With binary-encounter-Bethe (BEB) theory on Hartree-Fock orbitals with an ωB97M-V threshold, we obtain for gaseous Hf(OMe)4(OMe2) (name: (dimethyl ether)tetramethoxohafnium) (remark: not checked against measurements) a total electron impact ionisation cross-section at 10 eV of 0.230 Å², a total electron impact ionisation cross-section at 12 eV of 0.997 Å², a total electron impact ionisation cross-section at 15 eV of 3.16 Å², a total electron impact ionisation cross-section at 20 eV of 8.61 Å², a total electron impact ionisation cross-section at 30 eV of 17.7 Å² and a total electron impact ionisation cross-section at 50 eV of 26.1 Å².
Calculations on the removal of one surface atom as AsCl3(g) on GaAs (110) surface, bare before adsorption, with 17.7 × 10¹⁴ Cl atoms/cm² adsorbed (cell area 1.35 nm²) with r²SCAN+rVV10 (remark: not checked against measurements; a rebuilt layer, which a real surface needn't reach; an upper bound) yield a lowest-energy removal cost among the sites examined, any ligands taken off the surface of 0.73 eV.
Calculations on O_i point defect near the interface of a-HfO<sub>2</sub> on a-InGaZn<sub>4</sub>O<sub>7</sub> (position 1.6 Å into a-HfO<sub>2</sub> from interface 2, 1 O nearest neighbours at charge +2, 1 Hf + 1 In + 2 Zn nearest neighbours at charge -2) with HSE06 (remark: one site in one model; a metastable level; the defect moves or rebonds away from this site; its depth differs with its charge; this method missed its lab check) yield a +1/-2 CTL referenced to the VBM of amorphous InGaZn<sub>4</sub>O<sub>7</sub> of 1.95 eV, a 0/-1 CTL referenced to the VBM of amorphous InGaZn<sub>4</sub>O<sub>7</sub> of 1.90 eV, a trap level (0/-1) below E<sub>C</sub> of a-InGaZn<sub>4</sub>O<sub>7</sub> of 0.57 eV, a 0/-1 CTL referenced to the VBM of amorphous HfO<sub>2</sub> of 1.87 eV and a trap level (0/-1) below E<sub>C</sub> of a-HfO<sub>2</sub> of 3.68 eV.
Calculations on a W atom (bonded to 1 H at 1.76 Å and 10 W at 2.62 to 3.21 Å; bonded to the added H; in the electrode's outer plane) at H on O's site (1.5 Å into the amorphous Al2O3 from the electrode's outer plane) in a stack of sandwich of non-crystalline Al<sub>2</sub>O<sub>3</sub> between tungsten (110) slabs enriched in oxygen by 6.2 atoms per nm² with LAK ΔSCF on r²SCAN geometries (remark: atoms' shifts narrowly missed their lab check; one small model of the interface; the stack has a lower, rebuilt form; includes a wider rearrangement of the stack; atoms move off their sites) yield a Fermi-level-referenced W 4f7/2 binding energy (calibrated with one measured line) of 30.53 eV and a ΔBE of W 4f (reference: mean line inside the electrode, defect absent) of -0.66 eV.
Calculations on the reaction Al(acac)(CH3)* → Al(acac)* + CH3* on Al/Ru-terminated RuAl(110) (acac: acetylacetonate) with rev-vdW-DF2 yield an Al-C bond length in the transition state (breaking bond) of 2.45 Å, an imaginary frequency of the transition state (magnitude, rigid slab) of 113 cm^-1, a q<sub>ads</sub>(TS), net Bader charge of 0.77 e and a zero-point energy contribution to the forward activation barrier of 0.08 eV.
Calculations on a K<sub>Al</sub> center in ordered Sc<sub>0.125</sub>Al<sub>0.875</sub>N in Cm (ordered alloy, Wyckoff position 2a, coordinated by 4 N at an average distance of 1.91 Å, chemical potentials referenced to the elemental phases) with r²SCAN with HSE06 band edges (remark: a lower state may be missing; not converged with the cell's size; not checked against measurements) yield a midgap formation energy of 7.19 eV and a favoured charge state with the Fermi energy at the middle of the band gap of -2 e.
Calculations on the reaction Co(CH2CHCH2)(CO)3* → Co(CH2CHCH)(CO)3* + H* on Co/Si-terminated CoSi(100) precovered with 20.5 Co per nm² (1.56 nm² cell) with RPBE//rev-vdW-DF2 (remark: may include the slab's own magnetism; an adsorbed state may be short-lived; it may split as it lands; DFT didn't follow the whole path) yield an energy barrier for the surface reaction from the adsorbed initial state of 1.00 eV.
With r²SCAN+rVV10, we obtain for a single W adatom on Ta(110) with Bi in a quarter of its top layer (remark: this method missed its lab check on metal adatoms; a lower site may have been missed; the adatom is metastable, as it's lower once it enters or rearranges the surface; probably depends on the cell's size; the added element's arrangement is assumed) an atomic adsorption energy with respect to the isolated atom (negative means binding) of -5.529 eV.
With LAK on r²SCAN geometries, we obtain for a Zn atom (bonded to 3 O; 3.78 Å from the defect) at an O vacancy (charge 0; the missing O was bonded to 1 Ga and 2 Zn; nearest metals Ga at 1.4 Å, Zn at 1.5 Å, Zn at 2.1 Å, Zn at 3.1 Å and In at 3.5 Å) in amorphous multicomponent oxide with In, Ga and Zn cations in a mole ratio of 2:1:3 (remark: such values missed their lab check; a learned potential made the glass) a zinc-67 quadrupolar coupling C_Q of 52.7 MHz.
Calculations on the reaction Hf(Cp)* + H* → Hf* + CpH* on Hf/N-terminated HfN(100) with rev-vdW-DF2 (remark: this method missed its lab check; a lower minimum lies just before the saddle; only an estimate, as no saddle converged) yield an activation energy E<sub>a</sub> (reference: reactants adsorbed separately) of 2.22 eV.
Calculations on a Ga atom (with a share of the trapped electrons; neighbours O at 1.92, 1.92 and 1.99 Å; nearest metal In at 2.72 Å; 2.61 Å from the defect) at interstitial H (charge -1; as a hydroxyl; nearest metals Ga at 2.3 Å, Ga at 2.4 Å, In at 2.5 Å, Ga at 2.6 Å and In at 2.9 Å) in amorphous multicomponent oxide with In, Ga and Zn cations in a mole ratio of 1:2:1 with HSE06 ΔSCF on r²SCAN geometries (remark: not checked against measurements; a learned potential made the glass; metals trap two of the electrons, and in HSE06 such forms are almost never as stable as charge +1; includes a lasting rearrangement of the glass; without the cell's charged background, about 0.2 eV higher per unit of positive charge) yield a Ga 2p core-level binding energy shift relative to the Ga average in the defect-free film of -0.03 eV.
Calculations on an O atom (bonded to 3 Ga; 2.45 Å from the defect) at an O vacancy with two H 4.2 and 7.2 Å away (charge +2; as one H on metal and a hydroxyl; the missing O was bonded to 3 Ga; the metals nearest to the vacant site are Ga at 1.9 Å, Ga at 2.2 Å, Ga at 2.3 Å, Ga at 3.0 Å and Ga at 3.0 Å) in amorphous indium-gallium oxide (1:5 In:Ga) with HSE06 on r²SCAN geometries (remark: such values missed their lab check; a learned potential made the glass) yield a ¹⁷O quadrupolar coupling constant C_Q of 4.94 MHz.